Calculated properties

MgCd₃SSe₃ [P3m1], under biaxial strain of -4.5% in the (0001) plane by vdW-DF3-opt1 → electron effective mass m* 0.10 m_e
Rb2Ge2Se5 [P21/c] by r2SCAN → electron effective mass m* 0.46 m_e